Relaxed structures from a DFT study of interstitial O near the interface of SiO2 on Si(001) (model 2)

They can include metastable forms and reference structures, such as a clean host or a free molecule. Learned potentials proposed many of the starting structures, and made any amorphous part.

A periodic cell (H6O85Si167), relaxed in r2SCAN:
258
Lattice="12.1738 0 0 0 12.1738 0 0.0833 -0.0539 29.9199" pbc="T T T"
H 12.172 8.193 0.056
Si 9.111 6.968 0.185
Si 7.048 10.765 0.519
O 7.899 7.964 0.627
Si 4.128 5.256 0.656
Si 0.948 0.414 0.814
O 8.635 5.601 0.913
O 3.87 6.807 1.037
H 3.55 1.239 1.091
Si 10.109 3.013 1.065
Si 11.204 7.765 1.081
O 2.049 11.421 1.139
Si 4.928 1.79 1.19
Si 0.065 4.101 1.209
Si 10.925 11.651 1.255
Si 7.353 8.857 1.911
O 3.011 9.109 1.88
Si 6.18 0.094 2.171
Si 8.784 4.589 2.191
Si 1.161 2.339 2.298
Si 4.751 3.772 2.365
Si 3.567 7.657 2.399
Si 9.947 1.167 2.475
Si 12.087 6.072 2.454
Si 11.024 9.661 2.46
Si 2.535 10.572 2.45
Si 6.797 4.25 3.472
Si 5.634 8.008 3.456
Si 7.951 0.671 3.619
Si 9.06 9.188 3.61
Si 4.391 11.543 3.558
Si 2.973 3.02 3.691
Si 1.826 6.682 3.697
Si 10.304 5.454 3.807
Si 0.662 10.213 3.838
Si 11.671 1.817 3.876
Si 6.235 6.116 4.797
Si 5.018 9.773 4.922
Si 3.693 1.167 4.972
Si 7.322 2.48 4.979
Si 9.686 7.349 5.035
Si 8.524 11.002 5
Si 2.421 4.864 5.066
Si 0.069 12.105 5.126
Si 10.998 3.662 5.162
Si 1.268 8.419 5.184
Si 4.43 5.462 6.183
Si 3.203 9.18 6.289
Si 1.907 0.561 6.423
Si 5.493 1.837 6.35
Si 9.121 3.032 6.42
Si 7.891 6.701 6.381
Si 6.737 10.375 6.384
Si 10.355 11.541 6.401
Si 0.628 4.289 6.513
Si 11.531 7.875 6.455
Si 3.986 7.361 7.485
Si 6.1 0.011 7.732
Si 4.851 3.669 7.705
Si 7.339 8.545 7.741
Si 9.732 1.186 7.761
Si 1.231 2.392 7.774
Si 8.425 4.843 7.757
Si 10.958 9.727 7.78
Si 2.509 10.906 7.766
Si 11.969 6.028 7.867
O 2.616 6.87 8.194
Si 7.915 0.576 9.114
Si 11.568 1.764 9.126
Si 3.031 3.047 9.118
Si 6.635 4.226 9.128
Si 5.545 7.939 9.117
Si 9.136 9.121 9.124
Si 0.637 10.309 9.113
Si 4.297 11.573 9.12
Si 10.181 5.407 9.19
Si 1.506 6.592 9.34
Si 3.649 1.204 10.488
Si 7.26 2.373 10.472
Si 10.897 3.566 10.486
Si 6.061 6.085 10.471
Si 9.675 7.302 10.507
Si 4.852 9.745 10.483
Si 8.51 10.931 10.494
Si 12.185 12.111 10.509
Si 2.361 4.799 10.559
Si 1.137 8.538 10.589
Si 9.078 2.935 11.836
Si 4.233 5.474 11.827
Si 6.671 10.353 11.848
Si 1.841 0.55 11.878
Si 5.458 1.78 11.875
Si 0.526 4.19 11.864
Si 7.86 6.716 11.868
Si 11.465 7.928 11.912
Si 3.021 9.164 11.872
Si 10.345 11.484 11.877
Si 8.469 4.811 13.105
Si 9.681 1.108 13.226
Si 1.208 2.39 13.184
Si 4.878 3.648 13.183
Si 12.079 6.051 13.165
Si 3.657 7.321 13.158
Si 7.314 8.587 13.237
Si 6.007 12.111 13.271
Si 10.926 9.714 13.362
Si 2.409 10.926 13.354
Si 1.769 6.721 14.395
Si 11.56 1.752 14.485
Si 3.056 3.021 14.511
Si 6.712 4.254 14.542
Si 10.229 5.407 14.495
Si 5.485 7.944 14.529
Si 7.839 0.497 14.614
Si 9.089 9.153 14.736
Si 0.572 10.326 14.778
Si 4.242 11.486 14.76
Si 2.512 4.963 15.704
Si 10.941 3.575 15.794
Si 6.32 6.186 15.835
Si 7.375 2.43 15.862
Si 9.365 7.096 15.898
Si 12.116 0.109 16.049
Si 3.644 1.267 15.973
Si 1.129 8.331 15.99
Si 4.83 9.555 16.13
Si 8.448 10.969 16.183
O 7.831 6.638 16.464
Si 0.58 4.462 16.963
Si 4.189 6.014 17.046
Si 11.456 7.27 17.149
Si 5.543 1.973 17.21
Si 9.326 2.579 17.202
Si 10.067 0.25 17.277
Si 3.184 8.21 17.303
Si 1.771 0.886 17.354
O 12.093 5.833 17.614
Si 6.716 9.937 17.562
O 5.283 3.312 18.1
H 2.146 11.933 18.245
O 6.026 0.835 18.256
Si 1.429 2.972 18.518
O 11.31 8.067 18.552
O 9.118 3.353 18.66
Si 4.234 4.381 18.716
O 2.989 8.53 18.908
Si 6.003 11.596 19.028
O 2.856 3.584 19.052
O 9.867 10.145 19.206
O 8.808 7.822 19.442
Si 7.254 8.368 19.363
Si 10.454 11.636 19.435
O 6.228 7.097 19.497
Si 10.215 8.624 19.577
O 4.503 11.381 19.616
O 0.438 2.877 19.798
O 12.028 11.656 19.88
O 4.839 4.92 20.116
Si 8.882 3.197 20.258
O 7.039 11.683 20.277
O 7.867 1.97 20.519
Si 2.93 8.334 20.517
H 7.028 9.177 20.583
O 9.619 0.055 20.695
Si 5.354 6.349 20.662
O 2.303 0.027 20.801
Si 8.087 0.46 21.05
O 10.288 2.875 20.987
O 8.227 4.5 20.97
O 4.054 7.262 21.008
O 1.428 7.925 20.952
O 10.947 8.642 21.008
Si 3.637 11.281 20.973
Si 11.873 2.721 21.217
O 3.245 9.741 21.229
Si 0.732 12.08 21.189
Si 12.185 7.894 21.736
O 0.134 1.278 21.798
O 11.727 6.348 21.792
O 6.295 5.993 21.941
O 4.543 11.754 22.216
O 0.134 3.825 22.295
Si 7.337 4.794 22.307
O 0.666 10.938 22.304
H 7.889 0.346 22.497
O 6.594 3.418 22.76
Si 12.027 5.267 22.941
O 0.106 8.6 23.202
O 8.26 5.24 23.568
Si 12.228 10.18 23.575
O 1.173 5.774 23.702
Si 4.594 0.023 23.763
O 4.96 1.589 23.766
O 10.723 10.74 23.79
O 10.833 5.292 24.012
Si 6.119 2.645 24.105
O 3.139 11.917 24.416
Si 9.435 4.792 24.597
O 5.713 11.403 24.601
O 9.545 3.176 24.701
O 7.334 1.843 24.834
O 8.214 10.651 24.755
O 6.333 8.888 24.937
O 0.974 10.471 24.884
O 3.259 5.227 25.013
O 5.633 6.361 24.957
Si 9.735 11.098 25.02
O 5.511 3.752 25.1
O 9.68 0.541 25.22
Si 1.672 5.403 25.178
Si 6.733 10.403 25.329
Si 8.844 1.916 25.429
Si 4.764 5.11 25.504
Si 2.397 10.972 25.489
O 0.999 3.974 25.596
Si 6.073 7.614 25.877
O 3.338 9.71 25.869
O 9.219 5.462 26.058
O 1.294 6.623 26.181
O 10.308 10.182 26.222
O 2.938 2.45 26.549
O 7.412 7.268 26.712
O 0.475 1.554 26.806
Si 1.403 2.908 26.756
O 4.886 7.921 26.932
O 2.166 11.746 26.886
O 8.794 2.241 27.008
O 6.68 10.553 26.96
O 4.749 5.182 27.121
H 3.651 2.661 27.162
Si 8.307 6.041 27.261
Si 3.752 9.006 27.278
O 12.036 8.506 27.483
Si 1.111 7.435 27.574
Si 11.142 9.876 27.562
Si 0.919 0.231 27.667
O 7.331 4.838 27.756
O 12.017 11.214 27.842
O 2.445 8.302 27.915
O 5.469 2.934 28.053
O 1.165 3.694 28.132
Si 5.798 4.527 28.147
O 5.527 0.312 28.251
O 4.431 10.071 28.308
Si 5.848 10.883 28.341
O 9.306 0.154 28.478
Si 8.905 1.724 28.519
O 9.197 6.603 28.499
O 0.945 6.281 28.718
O 10.025 9.787 28.759
Si 5.892 1.695 29.021
O 1.286 0.746 29.162
O 7.487 1.832 29.284
Si 1.341 4.79 29.283
O 9.92 2.643 29.377
O 5.522 5.13 29.613
Si 9.412 11.1 29.572
O 2.916 4.721 29.724

A periodic cell (H6O85Si167), relaxed in HSE06:
258
Lattice="12.1738 0 0 0 12.1738 0 0.0833 -0.0539 29.9199" pbc="T T T"
H 12.146 8.173 0.074
Si 9.087 6.959 0.211
Si 7.049 10.761 0.537
Si 4.126 5.261 0.677
O 7.881 7.955 0.658
Si 0.945 0.41 0.838
O 8.625 5.597 0.947
Si 10.098 3.012 1.089
O 3.898 6.81 1.071
Si 11.181 7.756 1.105
H 3.549 1.232 1.151
Si 4.928 1.784 1.221
Si 0.05 4.102 1.231
O 2.048 11.426 1.171
Si 10.926 11.646 1.284
Si 7.347 8.858 1.935
O 3.012 9.109 1.906
Si 6.186 0.089 2.19
Si 8.782 4.586 2.221
Si 1.155 2.342 2.311
Si 4.755 3.772 2.381
Si 3.57 7.661 2.423
Si 9.948 1.165 2.496
Si 12.075 6.07 2.477
Si 11.021 9.654 2.483
Si 2.536 10.57 2.473
Si 6.795 4.248 3.494
Si 5.634 8.015 3.481
Si 7.953 0.67 3.638
Si 9.056 9.188 3.628
Si 4.394 11.542 3.573
Si 2.972 3.02 3.699
Si 1.822 6.683 3.709
Si 10.3 5.453 3.83
Si 11.672 1.819 3.889
Si 0.66 10.209 3.854
Si 6.235 6.117 4.811
Si 5.019 9.777 4.941
Si 3.693 1.169 4.978
Si 7.321 2.478 4.994
Si 9.682 7.351 5.05
Si 8.524 11.002 5.014
Si 2.42 4.863 5.072
Si 0.069 12.105 5.135
Si 10.999 3.66 5.176
Si 1.266 8.418 5.196
Si 4.427 5.462 6.19
Si 3.201 9.18 6.298
Si 1.907 0.562 6.426
Si 5.491 1.837 6.358
Si 9.121 3.03 6.429
Si 7.889 6.701 6.393
Si 6.738 10.377 6.397
Si 10.356 11.541 6.408
Si 0.63 4.29 6.52
Si 11.529 7.875 6.463
Si 3.986 7.361 7.49
Si 6.1 0.013 7.737
Si 4.851 3.669 7.708
Si 7.34 8.546 7.747
Si 9.734 1.186 7.765
Si 1.233 2.392 7.776
Si 8.425 4.842 7.761
Si 10.959 9.728 7.784
Si 2.508 10.908 7.768
Si 11.971 6.029 7.871
O 2.618 6.877 8.203
Si 7.916 0.576 9.113
Si 11.57 1.764 9.124
Si 3.033 3.046 9.118
Si 6.635 4.225 9.128
Si 5.547 7.94 9.117
Si 9.137 9.121 9.126
Si 0.637 10.311 9.113
Si 4.296 11.574 9.12
Si 10.182 5.407 9.19
Si 1.507 6.594 9.342
Si 3.65 1.204 10.484
Si 7.261 2.372 10.466
Si 10.899 3.566 10.48
Si 6.063 6.086 10.466
Si 9.676 7.302 10.504
Si 4.852 9.746 10.477
Si 8.511 10.932 10.49
Si 12.186 12.113 10.504
Si 2.363 4.8 10.555
Si 1.136 8.54 10.587
Si 9.08 2.932 11.825
Si 4.236 5.475 11.819
Si 6.671 10.356 11.837
Si 1.842 0.551 11.869
Si 5.46 1.778 11.867
Si 0.527 4.19 11.854
Si 7.861 6.717 11.861
Si 11.464 7.929 11.906
Si 3.022 9.166 11.864
Si 10.347 11.484 11.869
Si 8.471 4.808 13.088
Si 3.659 7.323 13.145
Si 9.682 1.107 13.214
Si 1.208 2.391 13.17
Si 4.882 3.648 13.168
Si 12.079 6.051 13.152
Si 7.314 8.592 13.221
Si 2.411 10.928 13.342
Si 6.007 12.111 13.261
Si 10.929 9.717 13.353
Si 1.77 6.725 14.375
Si 11.56 1.752 14.466
Si 3.057 3.023 14.488
Si 6.717 4.25 14.524
Si 10.231 5.401 14.475
Si 5.487 7.949 14.511
Si 7.842 0.494 14.598
Si 9.087 9.157 14.717
Si 4.241 11.486 14.747
Si 0.576 10.328 14.765
Si 2.517 4.966 15.675
Si 7.377 2.424 15.844
Si 10.942 3.571 15.775
Si 6.327 6.19 15.804
Si 9.365 7.096 15.865
Si 12.122 0.115 16.028
Si 3.642 1.272 15.95
Si 1.131 8.33 15.971
Si 4.831 9.556 16.114
Si 8.449 10.97 16.166
O 7.835 6.641 16.431
Si 0.585 4.466 16.931
Si 4.198 6.021 17.005
Si 11.453 7.268 17.117
Si 10.073 0.251 17.247
Si 5.539 1.978 17.185
Si 9.325 2.575 17.181
Si 1.77 0.908 17.334
Si 3.186 8.205 17.279
Si 6.713 9.951 17.547
O 12.087 5.832 17.568
O 5.289 3.329 18.053
O 5.996 0.843 18.243
H 2.147 11.964 18.233
Si 1.441 2.998 18.497
O 11.301 8.044 18.526
O 9.107 3.337 18.64
Si 4.248 4.397 18.678
O 2.984 8.495 18.887
O 2.872 3.604 19.01
Si 5.997 11.608 19.016
O 9.914 10.146 19.167
O 8.808 7.851 19.435
Si 7.257 8.394 19.355
Si 10.473 11.643 19.405
O 6.234 7.124 19.495
Si 10.227 8.625 19.555
O 4.511 11.379 19.623
O 0.47 2.927 19.79
O 12.041 11.69 19.859
O 4.854 4.935 20.075
Si 8.894 3.194 20.242
O 7.045 11.695 20.251
O 7.887 1.97 20.525
Si 2.93 8.316 20.496
Si 5.365 6.354 20.644
H 7.032 9.211 20.568
O 9.625 0.047 20.658
O 2.311 0.018 20.799
O 10.311 2.88 20.944
O 1.433 7.906 20.944
Si 8.101 0.453 21.031
O 8.242 4.49 20.967
O 4.059 7.256 20.996
O 10.962 8.638 20.981
Si 3.638 11.267 20.971
Si 11.892 2.75 21.196
O 3.238 9.728 21.197
Si 0.738 12.102 21.174
Si 12.192 7.9 21.727
O 0.163 1.31 21.771
O 11.722 6.363 21.816
O 6.304 5.982 21.919
O 4.531 11.716 22.229
O 0.119 3.845 22.293
Si 7.344 4.786 22.295
O 0.636 10.974 22.296
H 7.912 0.316 22.476
O 6.594 3.418 22.752
Si 12.014 5.276 22.957
O 0.115 8.627 23.18
O 8.258 5.227 23.563
Si 12.226 10.2 23.567
O 4.981 1.569 23.741
O 1.155 5.77 23.729
Si 4.604 0.008 23.766
O 10.719 10.739 23.81
O 10.819 5.294 24.024
Si 6.114 2.646 24.092
O 3.159 11.923 24.441
Si 9.422 4.797 24.61
O 5.725 11.391 24.6
O 9.54 3.185 24.736
O 7.329 1.868 24.841
O 8.216 10.635 24.784
O 0.984 10.488 24.864
O 3.239 5.241 25.035
O 5.619 6.357 24.965
O 6.332 8.88 24.961
Si 9.732 11.099 25.037
O 5.472 3.747 25.069
O 9.66 0.542 25.219
Si 1.654 5.408 25.204
Si 6.732 10.393 25.347
Si 8.835 1.92 25.444
Si 4.749 5.105 25.502
Si 2.394 10.983 25.498
O 0.988 3.983 25.634
Si 6.053 7.605 25.892
O 3.319 9.719 25.896
O 9.192 5.475 26.064
O 1.272 6.628 26.201
O 10.314 10.199 26.243
O 2.92 2.446 26.566
O 7.38 7.254 26.742
O 0.461 1.567 26.849
Si 1.393 2.914 26.787
O 4.858 7.912 26.931
O 2.144 11.759 26.887
O 8.787 2.221 27.027
O 6.663 10.556 26.974
O 4.75 5.161 27.117
H 3.638 2.649 27.172
Si 8.285 6.034 27.281
Si 3.738 9.003 27.293
O 12.028 8.514 27.507
Si 1.096 7.439 27.593
Si 11.137 9.885 27.585
Si 0.91 0.236 27.69
O 7.318 4.821 27.769
O 2.433 8.299 27.93
O 12.014 11.217 27.869
O 5.449 2.921 28.077
O 1.178 3.7 28.164
Si 5.785 4.511 28.155
O 5.503 0.297 28.284
O 4.432 10.05 28.328
Si 5.84 10.873 28.36
O 9.307 0.16 28.52
Si 8.891 1.722 28.543
O 9.165 6.591 28.525
O 0.929 6.286 28.735
O 10.022 9.796 28.778
Si 5.873 1.681 29.042
O 1.285 0.734 29.187
O 7.467 1.817 29.292
Si 1.328 4.802 29.31
O 9.889 2.651 29.406
O 5.5 5.121 29.613
Si 9.412 11.101 29.601
O 2.891 4.747 29.777

A periodic cell (H6O85Si167, charge +1, net moment 1 μB), relaxed in HSE06:
258
Lattice="12.1738 0 0 0 12.1738 0 0.0833 -0.0539 29.9199" pbc="T T T"
H 12.157 8.169 0.083
Si 9.089 6.95 0.209
Si 7.047 10.755 0.53
Si 4.132 5.259 0.676
O 7.888 7.944 0.67
Si 0.947 0.404 0.836
O 8.633 5.585 0.946
Si 10.103 3.003 1.089
O 3.915 6.808 1.081
Si 11.184 7.748 1.103
H 3.55 1.228 1.155
Si 4.931 1.779 1.216
Si 0.055 4.094 1.226
O 2.048 11.419 1.18
Si 10.926 11.639 1.285
Si 7.348 8.856 1.932
O 3.01 9.101 1.922
Si 6.189 0.083 2.186
Si 8.785 4.578 2.222
Si 1.158 2.335 2.31
Si 4.759 3.766 2.379
Si 3.577 7.655 2.429
Si 9.948 1.154 2.5
Si 12.079 6.061 2.474
Si 11.019 9.644 2.482
Si 2.537 10.565 2.479
Si 6.796 4.241 3.495
Si 5.642 8.009 3.491
Si 7.953 0.664 3.64
Si 9.055 9.184 3.636
Si 4.402 11.54 3.575
Si 2.976 3.012 3.696
Si 1.821 6.67 3.712
Si 10.304 5.446 3.831
Si 11.674 1.815 3.889
Si 0.655 10.204 3.861
Si 6.237 6.109 4.815
Si 5.023 9.773 4.942
Si 3.697 1.163 4.98
Si 7.321 2.472 4.996
Si 9.685 7.343 5.05
Si 8.524 10.998 5.019
Si 2.425 4.85 5.073
Si 0.067 12.097 5.139
Si 11.002 3.654 5.179
Si 1.271 8.407 5.195
Si 4.426 5.456 6.192
Si 3.205 9.178 6.298
Si 1.911 0.561 6.427
Si 5.493 1.834 6.36
Si 9.121 3.027 6.429
Si 7.889 6.697 6.398
Si 6.741 10.376 6.405
Si 10.357 11.538 6.417
Si 0.631 4.286 6.521
Si 11.529 7.87 6.466
Si 3.983 7.355 7.49
Si 6.096 0.009 7.744
Si 4.852 3.664 7.709
Si 9.733 1.184 7.768
Si 1.235 2.386 7.778
Si 8.427 4.838 7.763
Si 7.341 8.541 7.75
Si 10.961 9.72 7.788
Si 2.506 10.898 7.768
Si 11.973 6.022 7.872
O 2.612 6.892 8.207
Si 7.916 0.576 9.117
Si 11.571 1.765 9.124
Si 3.033 3.047 9.118
Si 6.631 4.225 9.128
Si 5.542 7.94 9.118
Si 9.136 9.12 9.131
Si 0.64 10.309 9.117
Si 4.292 11.575 9.124
Si 10.18 5.407 9.19
Si 1.504 6.594 9.344
Si 3.645 1.203 10.485
Si 7.258 2.374 10.466
Si 10.901 3.566 10.479
Si 6.061 6.085 10.465
Si 9.676 7.297 10.507
Si 4.845 9.738 10.483
Si 8.508 10.93 10.492
Si 12.184 12.11 10.503
Si 2.36 4.798 10.553
Si 1.13 8.534 10.593
Si 9.077 2.935 11.824
Si 4.227 5.478 11.817
Si 6.665 10.359 11.838
Si 1.839 0.554 11.869
Si 5.458 1.78 11.867
Si 0.524 4.193 11.853
Si 7.852 6.72 11.861
Si 11.458 7.936 11.91
Si 3.012 9.171 11.87
Si 10.348 11.486 11.867
Si 8.47 4.811 13.085
Si 9.68 1.108 13.209
Si 1.205 2.393 13.167
Si 4.881 3.653 13.162
Si 12.076 6.052 13.15
Si 3.658 7.321 13.151
Si 7.314 8.592 13.223
Si 2.404 10.932 13.345
Si 6.004 12.113 13.26
Si 10.925 9.721 13.356
Si 1.756 6.736 14.378
Si 11.557 1.756 14.465
Si 3.053 3.027 14.486
Si 6.708 4.255 14.524
Si 10.226 5.409 14.472
Si 5.479 7.961 14.513
Si 7.843 0.498 14.596
Si 9.084 9.166 14.719
Si 4.24 11.492 14.746
Si 0.571 10.338 14.768
Si 2.528 4.976 15.669
Si 7.381 2.429 15.837
Si 10.941 3.578 15.768
Si 6.329 6.197 15.802
Si 3.641 1.277 15.948
Si 9.365 7.104 15.864
Si 12.117 0.123 16.031
Si 1.127 8.341 15.975
Si 4.83 9.567 16.118
Si 8.445 10.976 16.17
O 7.835 6.645 16.423
Si 0.585 4.471 16.923
Si 4.195 6.033 17.004
Si 11.451 7.275 17.12
Si 5.542 1.983 17.184
Si 9.325 2.583 17.183
Si 10.071 0.257 17.255
Si 1.77 0.914 17.333
Si 3.184 8.216 17.282
O 12.091 5.837 17.553
Si 6.712 9.958 17.552
O 5.298 3.343 18.036
O 5.995 0.85 18.24
H 2.153 11.972 18.232
Si 1.446 3.003 18.496
O 11.297 8.041 18.529
O 9.102 3.352 18.633
Si 4.256 4.402 18.674
O 2.983 8.499 18.886
O 2.881 3.604 18.994
Si 5.994 11.617 19.02
O 9.916 10.149 19.157
O 8.806 7.856 19.434
Si 7.255 8.398 19.364
Si 10.473 11.644 19.413
O 6.231 7.131 19.496
Si 10.225 8.629 19.559
O 4.508 11.387 19.619
O 0.472 2.943 19.782
O 12.041 11.693 19.857
O 4.858 4.94 20.069
Si 8.893 3.201 20.239
O 7.045 11.7 20.249
O 7.889 1.972 20.51
Si 2.928 8.32 20.499
Si 5.365 6.358 20.648
H 7.031 9.221 20.572
O 9.622 0.043 20.664
O 2.31 0.02 20.792
O 10.313 2.881 20.927
O 1.43 7.913 20.938
Si 8.099 0.459 21.032
O 8.241 4.493 20.966
O 4.055 7.256 20.993
O 10.961 8.647 20.982
Si 3.638 11.272 20.972
Si 11.892 2.758 21.191
O 3.241 9.732 21.195
Si 0.738 12.106 21.174
Si 12.192 7.906 21.729
O 0.166 1.318 21.76
O 11.721 6.37 21.815
O 6.304 5.983 21.919
O 4.531 11.722 22.227
O 0.115 3.852 22.287
Si 7.344 4.787 22.298
O 0.636 10.982 22.298
H 7.905 0.331 22.477
O 6.594 3.418 22.751
Si 12.013 5.282 22.956
O 0.118 8.632 23.18
O 8.259 5.228 23.564
Si 12.227 10.206 23.569
O 4.981 1.571 23.744
O 1.157 5.77 23.726
Si 4.604 0.01 23.767
O 10.719 10.742 23.81
O 10.819 5.297 24.023
Si 6.116 2.646 24.093
O 3.159 11.922 24.44
Si 9.424 4.797 24.61
O 5.725 11.39 24.599
O 9.543 3.186 24.738
O 7.332 1.867 24.841
O 8.217 10.636 24.783
O 0.983 10.491 24.866
O 3.238 5.234 25.037
O 5.618 6.357 24.964
O 6.333 8.878 24.959
Si 9.732 11.1 25.037
O 5.477 3.748 25.073
O 9.662 0.543 25.223
Si 1.654 5.405 25.202
Si 6.732 10.392 25.343
Si 8.837 1.921 25.444
Si 4.749 5.105 25.502
Si 2.394 10.983 25.498
O 0.984 3.983 25.634
Si 6.053 7.604 25.89
O 3.318 9.718 25.896
O 9.194 5.476 26.065
O 1.272 6.625 26.201
O 10.314 10.199 26.245
O 2.917 2.434 26.553
O 7.379 7.253 26.743
Si 1.394 2.909 26.781
O 0.458 1.566 26.855
O 4.859 7.912 26.932
O 2.145 11.757 26.89
O 8.787 2.219 27.029
O 6.663 10.555 26.972
H 3.642 2.646 27.146
O 4.75 5.16 27.119
Si 8.285 6.033 27.278
Si 3.737 8.999 27.291
O 12.028 8.511 27.51
Si 1.097 7.436 27.589
Si 11.14 9.882 27.582
Si 0.911 0.233 27.69
O 7.321 4.82 27.771
O 2.433 8.295 27.931
O 12.015 11.214 27.876
O 5.452 2.919 28.076
O 1.195 3.695 28.163
Si 5.788 4.51 28.151
O 5.501 0.293 28.286
O 4.43 10.046 28.33
Si 5.835 10.87 28.352
O 9.31 0.155 28.523
Si 8.891 1.718 28.542
O 9.165 6.59 28.526
O 0.927 6.284 28.736
O 10.025 9.789 28.78
Si 5.876 1.679 29.036
O 1.287 0.729 29.191
O 7.468 1.809 29.296
Si 1.332 4.801 29.304
O 9.891 2.642 29.411
O 5.503 5.115 29.614
Si 9.414 11.093 29.596
O 2.889 4.754 29.792
